Simulation summary

## Hf6Zr2N (Fm-3m, #225), (111) surface, slab thickness = 5.1 Å
optB88-vdW results
work function φ: 4.63 eV